First-principles data

We ran DFT-r2SCAN on MgLaLuO4 (I4mm, tetragonal) and found that its direction-averaged hole mass m_h (harmonic mean) is 2.058 mₑ.

When Cr3Si-type Nb3Pt (+3% biaxial strain in the (111) plane, other dimensions held) is calculated with DFT-PBEsol, the DOS within ~0.2 eV of E_F is 1.278 states/eV per atom, the strain energy E_s is 42.31 meV per atom and the mean in-plane stress σ_∥ (positive = tensile) is 12.68 GPa.

We ran SevenNet-0 (machine-learned potential) on CdHg5S6 (P1, triclinic) and found that its average volume per atom is 26.3 Å³/atom.

We ran DFT-PBE on In2TeS (R-3m, rhombohedral) and found that its average volume per atom is 27.0 Å³/atom.